Computed values

PBE0 run on KInO2 (space group P63/mmc) finished: bulk modulus K = 100 GPa
PBEsol run on Rb3BiF6 (space group R3) finished: bulk modulus K = 24 GPa
PBEsol run on trigonal ReFeCo (space group P3m1, No. 156) finished: bulk modulus K = 254 GPa
SevenNet-0 (machine-learned potential) run on tetragonal BaGaGeF (space group P4/nmm, No. 129) finished: bulk modulus K = 42 GPa
PBEsol run on tetragonal Hg4SSe2Te (space group P4/mmm, No. 123) finished: bulk modulus K = 65 GPa
PET-MAD-S 1.6 (machine-learned potential) run on In4BP5 (space group I-4m2) finished: bulk modulus K = 77 GPa
PET-OMat-S (machine-learned potential) run on orthorhombic InGaNAs (space group Pmc2_1, No. 26) finished: bulk modulus K = 82 GPa
PBEsol run on KYTe2 (space group P-3m1) finished: bulk modulus K = 30 GPa
SevenNet-l3i5 (machine-learned potential) run on orthorhombic HfPb2GeO8 (space group Cmm2, No. 35) finished: bulk modulus K = 150 GPa
SevenNet-0 (machine-learned potential) run on monoclinic PtCuAl2 (space group Cm, No. 8) finished: bulk modulus K = 136 GPa
PBEsol run on rhombohedral CsLaSeTe (space group R3m, No. 160) finished: bulk modulus K = 30 GPa
PBEsol run on YTlGeCl6 (space group P312) finished: bulk modulus K = 17 GPa
rVV10 run on monoclinic TeOBr2I2 (space group C2/m, No. 12) finished: bulk modulus K = 25 GPa
PBEsol run on cubic Zr6AgIn (space group Pm-3, No. 200) finished: bulk modulus K = 110 GPa
SevenNet-0 (machine-learned potential) run on monoclinic CsRbScInO4 (space group P2/m, No. 10) finished: bulk modulus K = 87 GPa
PET-OMat-S (machine-learned potential) run on Fe2CoPtNi2 (space group P4mm) finished: bulk modulus K = 175 GPa
r2SCAN run on cubic Hf3TaN (space group Pm-3m, No. 221) finished: bulk modulus K = 180 GPa
PET-OMAD-S (machine-learned potential) run on orthorhombic W6Pb2GeP3 (space group Cmm2, No. 35) finished: bulk modulus K = 133 GPa
PBEsol run on trigonal CaTiTeO6 (space group P312, No. 149) finished: bulk modulus K = 106 GPa
PET-OMat-S (machine-learned potential) run on K2PtS2 (space group Cmc21) finished: bulk modulus K = 34 GPa
PBEsol run on Sc3Au2Zn3 (space group P-62m) finished: bulk modulus K = 93 GPa
PBEsol run on orthorhombic Y2Co3RuP4 (space group C222, No. 21) finished: bulk modulus K = 171 GPa
PBEsol run on ScZrV2P2 (space group I4mm) finished: bulk modulus K = 169 GPa
SevenNet-l3i5 (machine-learned potential) run on SrAuZn2Sn (space group I4mm) finished: bulk modulus K = 53 GPa
PBE0 run on rhombohedral HgGeF6 (space group R-3, No. 148) finished: bulk modulus K = 17 GPa
PBEsol run on monoclinic SnSiO4 (space group P2/c, No. 13) finished: bulk modulus K = 237 GPa
r2SCAN run on γ′-TiNi3 finished: bulk modulus K = 211 GPa
PBEsol run on Na4Ca4AsP3 (space group P-43m) finished: bulk modulus K = 39 GPa
MACE-MPA-0 (machine-learned potential) run on cubic Ba2SrCa (space group F-43m, No. 216) finished: bulk modulus K = 11 GPa
LDA run on trigonal CaTlO6Br (space group P312, No. 149) finished: bulk modulus K = 97 GPa
PBEsol run on monoclinic Cd2Si2P3As (space group C2, No. 5) finished: bulk modulus K = 79 GPa
PET-OMAD-S (machine-learned potential) run on orthorhombic Cs2CaSe2 (space group Ibam, No. 72) finished: bulk modulus K = 17 GPa